Calculated properties

We ran r2SCAN on an O atom (bonded to 3 Ga; 3.80 Å from the defect) at interstitial H (charge -1; as a hydroxyl; nearest metals Ga at 2.4 Å, Ga at 2.5 Å, Ga at 2.5 Å, Ga at 2.6 Å and Ga at 2.9 Å) in glassy Ga2O3 (remark: not checked against measurements; a learned potential made the glass; metals trap two of the electrons, and in HSE06 such forms are almost never as stable as charge +1; without the cell's charged background, about 0.2 eV higher per unit of positive charge; with the core hole its sign may differ) and found that its initial-state O 1s core-level binding energy shift relative to the O average in the defect-free film is 0.24 eV and its change in the atom's initial-state O 1s binding energy on introducing the defect is 0.06 eV. When zb-Ga0.75Sc0.25N:La with La on 8.33% of cation sites (stress-free, one quasi-random Ga32Sc12La4N48 cell) is calculated with r2SCAN+rVV10, the mean Bader net atomic charge on gallium is 1.61 e, the mean Bader net atomic charge on scandium is 1.87 e, the mean Bader net atomic charge on lanthanum is 1.82 e and the mean Bader net atomic charge on nitrogen is -1.69 e. When the reaction PH3 → PH2* + H* (opening one of the surface's Si-O bonds) on dehydrated a-SiO2 (1.4 free OH nm⁻², strained and exposed Si) (1.45 nm² cell, gas at 10 Pa) is calculated with transition-state theory on rev-vdW-DF2//r2SCAN+rVV10 (remark: this method missed its lab check on sticking probabilities; one patch of a glass that a learned potential made; the slab has a lower form; with estimated vibrations), the log k (base 10, k in s⁻¹) for the surface reaction from the adsorbed state at 250 °C is 1.9. When 1-octanethiol adsorbed on OH-terminated amorphous Al2O3 (7.2 OH nm⁻²) (2.22 nm² cell) is calculated with r2SCAN+rVV10 (remark: one patch of a glass that a learned potential made; the slab has a lower form), the μ_cell(after adsorption) − μ_cell(before adsorption), positive for the positive end outward is 0.39 e Å, the ZPE correction to the adsorption energy is 0.06 eV and the harmonic-limit adsorption entropy at 250 °C, 1 bar is -218 J/(mol K). When CpH adsorbed on Ru/Si-terminated CsCl-type RuSi(110) is calculated with rev-vdW-DF2 (remark: this method missed its lab check), the ΔE_ads (negative for stable adsorption) is -1.41 eV and the reaction energy of formation from gaseous CH4 and gaseous H2 is 4.59 eV. When an F atom (bonded to Mo; one of 4 alike) of intact adsorbed MoF6 on bare amorphous InGaZnO4 (coverage 0.86 per nm²) is calculated with r2SCAN ΔSCF on r2SCAN+rVV10 geometries (remark: its lab check passed, but had no case like this; one small patch, and a learned potential made the glass; partly dissociated, with a bond stretched by over 18%; a bond of the surface opens; less sure, as electrons probably drifted into a level that the hole pulls down), the F 1s binding energy (referenced to the vacuum level of the adsorbate-free surface, calibrated to one measured line) is 691.05 eV. We ran RPBE on rescaled PBEsol geometries on a freestanding (110) thin film (t = 1.2 nm) of cubic cobalt aluminide in Pm-3m, cubic (6 atomic layers, with 8.9 H atoms/nm² adsorbed in an ordered layer on the top face, 300 K, current along [001]) (remark: not checked against measurements) and found that its ballistic conductance per unit width is 8.27 G₀/nm, its specific ballistic conductance Gb/A is 0.526 ×10¹⁵ S/m², its ballistic conductance per unit area relative to bulk is 1.13, its σ/σ_bulk (same constant τ) is 0.879 and its ballistic conductance relative to the clean film along the same crystal direction is 0.811. When an isolated [100] nanowire with a diameter of 0.62 nm, made of cubic tungsten in Im-3m, cubic (6 atoms per repeat, 300 K, current along the wire) is calculated with PBEsol + non-self-consistent spin-orbit coupling on rescaled r2SCAN geometries (remark: not checked against measurements; very sensitive to the Fermi level), the ballistic conductance is 3.47 G₀, the specific ballistic conductance Gb/A is 0.899 ×10¹⁵ S/m², the ballistic conductance per unit area relative to bulk is 1.01 and the σ/σ_bulk (same constant τ) is 0.327.